Calculated properties

crystal; system; theory; remark; result
β-Si3N4(0001) surface with 6.0 NH2 and 6.0 NH groups per nm²; "N atom (in Cl4H5HfN3Ta; bonded to H, Ta and Hf) of the adsorbed product of the step Hf-N-H* + TaCl5 → Hf-N-TaCl4* + HCl (earlier: HfCl4 binds at N-H and loses Cl as HCl, then NH3 replaces the grafted group's Cl with NH2, releasing HCl (three times)), θ = 0.67 nm⁻²"; r2SCAN on r2SCAN+rVV10 geometries; the product may have lower forms; "Bader charge of N (ground state) -1.41 e; Bader charge of N (with the core hole, counting its charge) -1.28 e; adsorbate's gain of Bader electrons with the core hole (which overstates the charge transfer) 0.17"
w-aluminium nitride; Sb substitutional on N (SbN), charge 0, atom: N with 5 Al at 1.93 to 2.40 Å, 4.8 Å from the defect; r2SCAN; -; "Bader charge of N (ground state) -2.42 e; change in the Bader charge of N (from the perfect crystal) -0.02 e"
OH-terminated α-cristobalite SiO2(101) bearing 4.9 single Si–OH groups per square nanometer; "N atom (in C7H10HfN; bonded to 2 C and Hf; accepting an H bond from O) of the adsorbed product of the step O-Hf(C5H5)(NMe2)2* → O-Hf(C5H5)(NMeCH2)* + HNMe2 (earlier: HfCp(NMe2)3 binds at O-H and loses NMe2 as HNMe2), θ = 0.61 nm⁻²"; r2SCAN on r2SCAN+rVV10 geometries; the product may have lower forms; "Bader charge of N (ground state) -1.31 e; Bader charge of N (with the core hole, counting its charge) -1.20 e; adsorbate's gain of Bader electrons with the core hole (which overstates the charge transfer) 0.18"